Computed values

According to SevenNet-l3i5 (machine-learned potential), Li2NaF3 [I4/mmm] (uniaxial strain ε = -1% along [001]) has a ΔE vs. the undeformed cell of 0.280 meV atom⁻¹ and a uniaxial stress (tension positive) of -0.886 GPa.
According to DFT-r2SCAN, Sc3YGaN5 [R3m] has an E_form of -1.68 eV/atom.